DFT results

Q: What does HSE06-D3(BJ)//r2SCAN+rVV10 give for the etch step (*Si)3Si• + F2(g) → (*Si)3SiF + F(g) (the dangling bond taking F from F2) on Si(111) surface with each topmost Si atom bonded to one H atom (simulation cell of 1.15 nm²) (remark: this method missed its lab check on barriers; no saddle was found; other bonds change too; semilocal DFT tends to lower or remove radicals' barriers)?
A: The overall barrier (largest rise from any state to a later one, desorption included) is 3.06 eV.

Task: estimate the ωB97M-V/SMD//B3LYP-D4 result for Ga–P bond cleavage in Ga(OH)2(H2O)-PH2 (a cluster model of GaP) by HF in aqueous solution (microsolvated by 6 extra waters, 1 mol/L etchant, metal binds the entering ligand first) (remark: this method missed its lab check; in ωB97M-V/SMD it lies below a neighboring minimum, so is no barrier from that side; includes the metal's uptake of water; the metal may hold too few waters).
Answer: Gibbs energy of the third transition state relative to the separated reactants (Ga-P breaks, 25 °C) -21.4 kJ/mol

Q: What does optB88-vdW//rev-vdW-DF2 give for SiO surface species on an MoSi2(112) slab (tetragonal, Si-terminated) (remark: the same calculation in rev-vdW-DF2 missed its lab check; the surface itself rearranges)?
A: The adsorption energy (negative if bound) is -2.32 eV and the formation energy (against H2O(g), SiH4(g) and H2(g)) is -1.09 eV.

Q: What does r2SCAN+rVV10 give for methoxo(methyl)bis(methylcyclopentadienyl)hafnium adsorbed on a full inhibitor layer of (dimethylamino)trimethylsilane (bound by SiMe3(NMe2) → SiC5H14N* + ½ H2; 2.0 per nm²), less one molecule per cell, on clean W(110) surface (A = 1.48 nm² per cell) (remark: not checked against measurements)?
A: The molecular adsorption energy (negative if bound) is -1.98 eV.